Simulation summary

compound  space group  system  expt.  method  remark  VBM depth below vacuum [eV]
LaY7O12  #15  (110) face, terminated by YO2 over O, from the bulk band edges  -  HSE06  -  5.3
potassium barium phosphate  #62  (001) face, terminated by Ba over 2 O, from the bulk band edges  -  r²SCAN  -  4.7
Cu2CdGeSe3S  #8  (001) face, terminated by a half-occupied layer of Cu over 2 Se, from the bulk band edges  -  r²SCAN  -  4.7
Sr4ZrTi3O12  #123  (001) face, terminated by TiO2 over SrO and ZrO2, from the bulk band edges  -  r²SCAN  -  6.4
AgScCr2O8·2H2O  #2  (001) face, terminated by a half-occupied layer of Ag over O, from the bulk band edges  -  HSE06  -  7.7
cotunnite (lead(II) chloride)  -  (001) face, terminated by Cl over Pb, from the bulk band edges  -  r2SCAN+rVV10  -  7.0
Gd5Y3O12  I212121  (011) surface, ending in GdO2 over Y2O2, from the bulk band edges  -  r²SCAN  -  5.0
Sr5As3H  P63/mcm  (10-10) surface, ending in As over Sr, from the bulk band edges  -  r2SCAN+rVV10  -  4.0
mercuric telluride  #154  (11-20) face, terminated by Te over 2 Hg (out of 3 Hg) and Te, from the bulk band edges  HgTe (F-43m): ionisation energy 5.5 eV (photoelectric threshold)  HSE06  -  5.3
Mg2TaN3  #15  (110) face, terminated by MgN over Mg, from the bulk band edges  -  HSE06  -  4.7
Ba2MnTeO6  #225  (100) face, terminated by a half-occupied layer of Ba over O, from the bulk band edges  -  r2SCAN+U  -  3.1
C4H6DyFO6  #12  (001) face, terminated by a half-occupied layer of F over 2 H, from the bulk band edges  -  HSE06  4f levels left out  8.7